Task: estimate the DFT-r2SCAN result for hexagonal TiMoP (space group No. 189).
Answer: net magnetic moment μ 0.00 μB/atom

Task: estimate the r2SCAN+rVV10 result for a tetragonal MoSi₂(001)/cubic AlP(110) junction (remark: this method failed a lab check: work of separation).
Answer: interfacial work of separation 1.62 J/m²

Task: estimate the DFT-r2SCAN result for PdCoO₂ deposited on InGaAs₂(110).
Answer: interfacial energy -1.53 J/m²

Task: estimate the r2SCAN+rVV10 with HSE06 band edges result for trigonal SiO₂(10-10) covered by trigonal IrGe₄(0001) (remark: this method failed a lab check: a barrier's change between two metals on one substrate).
Answer: n-type Schottky barrier height 3.81 eV and p-type Schottky barrier height 4.06 eV

Q: What does r2SCAN+rVV10 with HSE06 band edges give for orthorhombic BaZnF₄(010) covered by rhombohedral NiS(02-21) (remark: this method failed a lab check: a barrier's change between two metals on one substrate)?
A: The n-type Schottky barrier height is 2.98 eV and the p-type Schottky barrier height is 4.19 eV.

Q: What does r2SCAN+rVV10 give for I4/mcm Zr2Ni(110) on P63/mmc NbSe2(0001)?
A: The interfacial work of separation is 3.15 J/m², the minimum atom–atom distance between film and substrate is 2.65 Å and the work function of Zr₂Ni minus that of NbSe₂ is -2.26 eV.

Task: estimate the r2SCAN+rVV10 result for Fm-3m NaBr(100) on I41/amd Mg2NF(001).
Answer: interfacial work of separation 0.633 J/m², minimum atom–atom distance between film and substrate 2.60 Å and interface dipole barrier 0.0412 eV

Task: estimate the r2SCAN+rVV10 result for an orthorhombic CaSO₄(001)/cubic GaP(110) junction.
Answer: interfacial work of separation 0.189 J/m², minimum atom–atom distance between film and substrate 2.82 Å and interface dipole barrier -0.0183 eV

Task: estimate the r2SCAN+rVV10 result for a rhombohedral SrCN₂(01-12)/monoclinic Ga₂O₃(100) junction.
Answer: interfacial work of separation 0.887 J/m², minimum atom–atom distance between film and substrate 2.08 Å and interface dipole barrier -1.78 eV

Task: estimate the r2SCAN+rVV10 result for Fm-3m ZrN(100) on I41/amd LuVO4(110).
Answer: minimum atom–atom distance between film and substrate 2.11 Å and interface dipole barrier -2.76 eV

Task: estimate the r2SCAN+rVV10 result for the Ti(0001)–rock salt-structured NaF(001) interface.
Answer: film–substrate separation 2.47 Å

Task: estimate the r2SCAN+rVV10 with HSE06 band edges result for monoclinic TiS₃(001) covered by tetragonal NbAs(001) (remark: this method failed a lab check: a barrier's change between two metals on one substrate).
Answer: n-type Schottky barrier height 0.130 eV and p-type Schottky barrier height 0.957 eV